{"formula": "tetragonal K2MgGeSe4", "sg": "I-42m", "xc": "AM05", "calculated energy band gap [eV]": 2.01}
{"formula": "monoclinic ordered MgHf0.5Ti0.5N2", "sg": "P2/m", "case": "+1% uniaxial deformation along [001]", "xc": "HSE06 hybrid DFT", "calculated energy band gap [eV]": 1.65}
{"formula": "orthorhombic Li5NI2", "sg": "Immm", "xc": "DFT-LDA", "calculated energy band gap [eV]": 2.37}
{"formula": "rhombohedral LaBiSc2O6", "sg": "R3", "case": "cell parameters taken from LaBiAl2O6", "xc": "HSE06 hybrid DFT", "calculated energy band gap [eV]": 3.70}
{"formula": "tetragonal Mg2ZrAu4Ge", "sg": "P4/mmm", "xc": "HSE06 hybrid DFT", "calculated energy band gap [eV]": 0.00}
{"formula": "GaAlN2", "sg": "P4/mmm", "case": "+3% uniaxial strain along [100]", "xc": "SCAN0", "calculated energy band gap [eV]": 3.42}
{"formula": "cubic LaPd2", "sg": "Fd-3m", "xc": "HSE06 hybrid DFT", "calculated energy band gap [eV]": 0.00}
{"formula": "monoclinic Cu3YAl2O6", "sg": "C2/m", "xc": "DD-r2SCANH", "calculated energy band gap [eV]": 3.77}
{"formula": "trigonal Ge2Bi2O5", "sg": "P-3m1", "xc": "HSE06 hybrid DFT", "calculated energy band gap [eV]": 0.00}
{"formula": "hexagonal Ti5Zr", "sg": "P-62m", "case": "cell parameters taken from Ti5Ta", "xc": "optB88-vdW", "calculated energy band gap [eV]": 0.00}
{"formula": "TaPO5", "sg": "P4/nmm", "case": "at 20 GPa", "xc": "HSE06 hybrid DFT", "calculated energy band gap [eV]": 5.42}
{"formula": "MnCoPtNi", "sg": "Pmmm", "case": "+0.75% biaxial strain in the (001) plane", "xc": "GGA-PBEsol", "calculated energy band gap [eV]": 0.00}
{"formula": "rhombohedral PbS", "sg": "R3m", "xc": "r2SCAN meta-GGA", "calculated energy band gap [eV]": 1.76, "experiment": "PbS (Fm-3m): band gap 0.42 eV (300 K)"}
{"formula": "monoclinic InGa2BSb4", "sg": "Pm", "xc": "DFT-LDA", "calculated energy band gap [eV]": 0.00}
{"formula": "orthorhombic SrYCuS3", "sg": "Cmcm", "xc": "HLE17", "calculated energy band gap [eV]": 1.98}
{"formula": "hexagonal Y3Al4Ge2", "sg": "P-62m", "xc": "r2SCAN meta-GGA", "calculated energy band gap [eV]": 0.00}
{"formula": "monoclinic SrPdO3", "sg": "C2/m", "case": "+1% (010) biaxial strain", "xc": "B3PW91", "calculated energy band gap [eV]": 3.31}
{"formula": "MgZrN2", "sg": "R-3m", "xc": "HSE06 hybrid DFT", "calculated energy band gap [eV]": 2.01}
{"formula": "triclinic ordered TcAs1.5P2.5", "sg": "P1", "xc": "HSE06 hybrid DFT", "calculated energy band gap [eV]": 0.84}
{"formula": "YNi4Ga", "sg": "Cmmm", "case": "on the lattice of YNi4Si", "xc": "HISS", "calculated energy band gap [eV]": 0.00}
{"formula": "CdSO4", "sg": "Pmn21", "case": "on the lattice of MgSO4", "xc": "optB86b-vdW", "calculated energy band gap [eV]": 4.06}
{"formula": "tetragonal MgNbNi2", "sg": "P4/mmm", "xc": "r2SCAN+SOC", "calculated energy band gap [eV]": 0.00}
{"formula": "MnCuGa", "sg": "P63/mmc", "xc": "HSEsol", "calculated energy band gap [eV]": 0.00}
{"formula": "cubic ErAu5", "sg": "F-43m", "xc": "GGA-PBEsol", "calculated energy band gap [eV]": 0.00}